{"compound": "MgNi2Al", "space_group": "Fm-3m", "method": "RPA@r2SCAN", "relative energy E_rel (reference: P4/mmm structure) [meV/atom]": 9.75}
{"compound": "ErZrCo₂", "space_group": "#225", "method": "optB88-vdW+U+SOC", "remark": "doubtful: it includes the strain energy of another functional's geometry", "relative energy E_rel (reference: P4/mmm structure) [meV/atom]": 43.63}
{"compound": "RuCuZn₂", "space_group": "#166", "method": "vdW-DF3-opt2", "remark": "doubtful: it includes the strain energy of another functional's geometry", "relative energy E_rel (reference: P4/mmm structure) [meV/atom]": 115.3}
{"compound": "FeAu", "space_group": "Pm-3m", "method": "WC", "remark": "not the ground state; doubtful: it includes the strain energy of another functional's geometry", "relative energy E_rel (reference: P4/mmm structure) [meV/atom]": 77.92}
{"compound": "MgY₂Ag", "space_group": "#225", "method": "rSCAN", "remark": "doubtful: it includes the strain energy of another functional's geometry", "relative energy E_rel (reference: P4/mmm structure) [meV/atom]": 45.45}
{"compound": "Sc₅In₃", "space_group": "#65", "method": "TM", "remark": "doubtful: it includes the strain energy of another functional's geometry", "relative energy E_rel (reference: P4/mmm structure) [meV/atom]": 2.51}
{"compound": "LaYAl₂", "space_group": "#38", "method": "r2SCAN meta-GGA", "remark": "doubtful: it includes the strain energy of another functional's geometry", "relative energy E_rel (reference: P4/mmm structure) [meV/atom]": 25.05}
{"compound": "Pb₂HfNbO₆", "space_group": "#107", "method": "HSE12s+SOC", "remark": "doubtful: it includes the strain energy of another functional's geometry", "relative energy E_rel (reference: P4/mmm structure) [meV/atom]": -8.70}
{"compound": "ThPb", "space_group": "R-3m", "method": "GGA-PBEsol", "relative energy E_rel (reference: P4/mmm structure) [meV/atom]": 101.2}
{"compound": "CoNi", "space_group": "#221", "method": "RPA@PBEsol", "remark": "doubtful: it includes the strain energy of another functional's geometry", "relative energy E_rel (reference: P4/mmm structure) [meV/atom]": 126.0}
{"compound": "MgPd2Ag", "space_group": "F-43m", "method": "DFT-LDA", "remark": "doubtful: it includes the strain energy of another functional's geometry", "relative energy E_rel (reference: P4/mmm structure) [meV/atom]": 91.37}
{"compound": "Ag₇Cu", "space_group": "#47", "method": "DFT-LDA", "remark": "doubtful: it includes the strain energy of another functional's geometry", "relative energy E_rel (reference: P4/mmm structure) [meV/atom]": 15.69}
{"compound": "PoCl₂", "space_group": "#225", "method": "PET-MAD-S 1.6 (machine-learned potential)", "relative energy E_rel (reference: P4/mmm structure) [meV/atom]": 163.2}
{"compound": "VPd₂Au", "space_group": "#166", "method": "RPA@r2SCAN", "relative energy E_rel (reference: P4/mmm structure) [meV/atom]": 62.35}
{"compound": "CaPbSn₂O₆", "space_group": "#225", "method": "GGA-PBEsol", "relative energy E_rel (reference: P4/mmm structure) [meV/atom]": 3.51}
{"compound": "Cd₅Cu", "space_group": "#47", "method": "WC", "remark": "doubtful: it includes the strain energy of another functional's geometry", "relative energy E_rel (reference: P4/mmm structure) [meV/atom]": -8.62}